holmium oxysulfate in C2/c | HSE06 hybrid DFT (remark: 4f levels left out) | theoretical least direct gap 7.22 eV